Simulation summary

We ran r²SCAN+rVV10 on Cu₁₅Mg₈Ge₈NbTe₃₂ (space group I-4) (remark: the magnetic order is undecided) and found that its magnetization M is 0.02 μB/atom.

We ran r²SCAN+rVV10 on YIn2Te4 (space group R-3m) and found that its magnetization M is 0.00 μB/atom.

When Hf₃B₄ (space group Immm) is calculated with r2SCAN meta-GGA, the magnetization M is 0.00 μB/atom.

When YZr2N3 (space group P-3m1) is calculated with r2SCAN meta-GGA, the magnetization M is 0.00 μB/atom.

When monoclinic Gd₂WO₆ is calculated with r2SCAN meta-GGA (remark: the magnetic order is undecided), the magnetization M is 0.00 μB/atom.

When YAP (yttrium orthoaluminate) is calculated with r²SCAN0, the magnetization M is 0.00 μB/atom.

When AgSbTe2 (space group P4/mmm) is calculated with r²SCAN+rVV10, the magnetization M is 0.00 μB/atom.

We ran r2SCAN meta-GGA on BiSc3S6 (space group Pnma) and found that its magnetization M is 0.00 μB/atom.

We ran HSE06 hybrid DFT on Gd₇Ni₈TiO₁₆ (space group P-1) (remark: the magnetic order is undecided) and found that its magnetization M is 1.31 μB/atom.

When TbPt4Ag (space group F-43m) is calculated with r2SCAN meta-GGA (remark: 4f moments left out), the magnetization M is 0.00 μB/atom.

When Cu2SnSe2S (space group Cmc21) is calculated with r2SCAN meta-GGA, the magnetization M is 0.00 μB/atom.

We ran HSE06+D3 on Rb₂SnTeSe₂ (space group C2/m) and found that its magnetization M is 0.00 μB/atom.

We ran r2SCAN meta-GGA on PdCu₆ (space group R-3m) and found that its magnetization M is 0.00 μB/atom.

We ran r2SCAN meta-GGA on ordered Ta₀.₄Nb₀.₆ (space group Fmmm) and found that its magnetization M is 0.00 μB/atom.

When NbCuGa₂ (space group P4/mmm) is calculated with r²SCAN+rVV10, the magnetization M is 0.00 μB/atom.

When La11In8Ga12ZrO48 (space group F222) is calculated with r2SCAN meta-GGA, the magnetization M is 0.00 μB/atom.